Q: What does r2SCAN + SOC give for free holes in Ag3AsS4 (space group Pmn21) (remark: The undoped crystal's own electrons and holes change the coefficient by 10 μV/K or more up to 10¹⁹ per cm³ at 900 K, and the second set's often at heavier doping and lower temperature too. Those values hang on the gap, and on giving electrons and holes the same relaxation time. r2SCAN usually makes a gap too narrow. HSE06 gives these bands a gap of 1.56 eV)?
A: The peak relaxation-time-normalized power factor at 300 K is 11 ×10¹⁰ W/(m K² s), the peak relaxation-time-normalized power factor at 600 K is 25 ×10¹⁰ W/(m K² s) and the peak relaxation-time-normalized power factor at 900 K is 34 ×10¹⁰ W/(m K² s).

Q: What does r2SCAN + SOC give for free holes in AlBiO3 (space group R3m)?
A: The peak relaxation-time-normalized power factor at 300 K is 6.5 ×10¹⁰ W/(m K² s), the peak relaxation-time-normalized power factor at 600 K is 36 ×10¹⁰ W/(m K² s) and the peak relaxation-time-normalized power factor at 900 K is 72 ×10¹⁰ W/(m K² s).

Task: estimate the HSE06 + SOC result for free holes in InBi2YO6 (space group P21/c).
Answer: peak relaxation-time-normalized power factor at 300 K 18 ×10¹⁰ W/(m K² s), peak relaxation-time-normalized power factor at 600 K 27 ×10¹⁰ W/(m K² s) and peak relaxation-time-normalized power factor at 900 K 28 ×10¹⁰ W/(m K² s)

Task: estimate the r2SCAN + SOC result for electrons in the conduction band of Al3LaCaO7 (space group P21).
Answer: peak relaxation-time-normalized power factor at 300 K 3.0 ×10¹⁰ W/(m K² s), peak relaxation-time-normalized power factor at 600 K 7.5 ×10¹⁰ W/(m K² s) and peak relaxation-time-normalized power factor at 900 K 11 ×10¹⁰ W/(m K² s)

Q: What does HSE06 + SOC give for free holes in YF3 (space group P63/m)?
A: The peak relaxation-time-normalized power factor at 300 K is 12 ×10¹⁰ W/(m K² s), the peak relaxation-time-normalized power factor at 600 K is 18 ×10¹⁰ W/(m K² s) and the peak relaxation-time-normalized power factor at 900 K is 21 ×10¹⁰ W/(m K² s).

Q: What does r2SCAN + SOC give for electrons in the conduction band of La5SrF17 (space group P1) (remark: The electrons are so heavy that they may hop rather than move in bands, which the calculation assumes)?
A: The peak relaxation-time-normalized power factor at 300 K is 0.65 ×10¹⁰ W/(m K² s), the peak relaxation-time-normalized power factor at 600 K is 0.57 ×10¹⁰ W/(m K² s) and the peak relaxation-time-normalized power factor at 900 K is 0.45 ×10¹⁰ W/(m K² s).

Task: estimate the r2SCAN + SOC result for free holes in t-Na3PS4.
Answer: maximum S²σ/τ at 300 K for abs(S) ≥ 100 μV/K 14 ×10¹⁰ W/(m K² s)

Q: What does r2SCAN + SOC give for holes in InSiTe (space group R-3m) (remark: The undoped crystal's own electrons and holes change the coefficient by 10 μV/K or more up to 10¹⁸ per cm³ at 600 K and up to 10¹⁹ at 900 K, and the second set's often at heavier doping and lower temperature too. Those values, of which some even have their sign reversed, hang on the gap, and on giving electrons and holes the same relaxation time. r2SCAN usually makes a gap too narrow. HSE06 gives these bands a gap of 0.78 eV)?
A: The peak relaxation-time-normalized power factor at 300 K is 3.8 ×10¹⁰ W/(m K² s), the peak relaxation-time-normalized power factor at 600 K is 9.7 ×10¹⁰ W/(m K² s) and the peak relaxation-time-normalized power factor at 900 K is 17 ×10¹⁰ W/(m K² s).

Task: estimate the HSE06 + SOC result for electrons in the conduction band of WTl2O4 (space group P-3m1).
Answer: peak relaxation-time-normalized power factor at 300 K 19 ×10¹⁰ W/(m K² s), peak relaxation-time-normalized power factor at 600 K 27 ×10¹⁰ W/(m K² s) and peak relaxation-time-normalized power factor at 900 K 31 ×10¹⁰ W/(m K² s)

Q: What does HSE06 + SOC give for free holes in Be2MgSe3 (space group Cc)?
A: The maximum S²σ/τ at 300 K for abs(S) ≥ 100 μV/K is 7.8 ×10¹⁰ W/(m K² s).

Task: estimate the r2SCAN + SOC result for free holes in ordered InAs0.875P0.125 (space group F-43m) (remark: The undoped crystal's own electrons and holes change the coefficient by 10 μV/K or more up to 10¹⁸ per cm³ at 300 K, up to 10¹⁹ at 600 K and up to 10¹⁹ at 900 K, and the second set's often at heavier doping and lower temperature too. Those values, of which some even have their sign reversed, hang on the gap, and on giving electrons and holes the same relaxation time. r2SCAN usually makes a gap too narrow. HSE06 gives these bands a gap of 0.47 eV).
Answer: peak relaxation-time-normalized power factor at 300 K 8.2 ×10¹⁰ W/(m K² s), peak relaxation-time-normalized power factor at 600 K 27 ×10¹⁰ W/(m K² s) and peak relaxation-time-normalized power factor at 900 K 48 ×10¹⁰ W/(m K² s)

Task: estimate the HSE06 + SOC result for electrons in the conduction band of MoMg3N4 (space group C2/m).
Answer: peak relaxation-time-normalized power factor at 300 K 7.2 ×10¹⁰ W/(m K² s), peak relaxation-time-normalized power factor at 600 K 20 ×10¹⁰ W/(m K² s) and peak relaxation-time-normalized power factor at 900 K 28 ×10¹⁰ W/(m K² s)